DFT results

monoclinic CaTiGeO5 (space group C2/c, no. 15), In at the Ti position, 1 in 4 | r2SCAN meta-GGA | calculated largest energy gap near the Fermi level: 3.327 eV | calculated occupied-unoccupied gap: 0.000 eV